First-principles data

When Zn3HgSe4 (Pm) is calculated with GGA-PBEsol, the directional harmonic mean hole mass ⟨1/m_h*⟩⁻¹ is 0.132 mₑ.

When Si3P4 (P6_3) is calculated with r2SCAN+D3(BJ), the directional harmonic mean hole mass ⟨1/m_h*⟩⁻¹ is 0.514 mₑ.

We ran GGA-PBE on Gd2S3-type Sc2O3 (Pnma) and found that its directional harmonic mean hole mass ⟨1/m_h*⟩⁻¹ is 1.019 mₑ.

When Ag2LiCl2Br (P3m1) (-1.5% biaxial strain in the (0001) plane) is calculated with GLLB-SC (remark: doubtful), the directional harmonic mean hole mass ⟨1/m_h*⟩⁻¹ is 0.782 mₑ.

When Cd4S3Te (Cm) is calculated with mBJ (remark: doubtful), the directional harmonic mean hole mass ⟨1/m_h*⟩⁻¹ is 0.505 mₑ.

When KAsO2 (R-3m) is calculated with RPBE, the directional harmonic mean hole mass ⟨1/m_h*⟩⁻¹ is 2.232 mₑ.

When CdZn4S4Se (R3m) (+1.5% biaxial strain in (0001), no Poisson relaxation) is calculated with GGA-PBEsol, the directional harmonic mean hole mass ⟨1/m_h*⟩⁻¹ is 0.320 mₑ, the energy relative to the unstrained structure is 4.168 meV atom⁻¹ and the mean in-plane stress (negative in compression) is 2.323 GPa.

When MgZnO2 (P3m1) is calculated with GGA-PBE, the directional harmonic mean hole mass ⟨1/m_h*⟩⁻¹ is 0.977 mₑ.